First-principles data

tetragonal Ga2 O7 Sn2 (I4/m), (100) surface by r2SCAN => surface energy 1.23 J m-2